DFT (r2SCAN) run on TiNbMo6 (space group #38), neutral molybdenum vacancy (site 4 of 4), 32-atom cell, μi = μi(pure element) finished: ΔEf = 3.34 eV
DFT (r2SCAN) run on Fe4Co2PtNi (space group #123) finished: DOS within ~0.4 eV of EF = 0.796 states/eV per atom, DOS spin polarization near EF = -67.24 %, maximum spin magnetic moment on a single atom = 2.918 Bohr magnetons